First-principles data

- H₂O(a) + F(a) → HF(a) + OH(a) on θ-CuAl₂(001) (Al-terminated): RPBE//rev-vdW-DF2 (remark: not checked against measurements) energy change of the surface reaction, each species adsorbed on its own 0.74 eV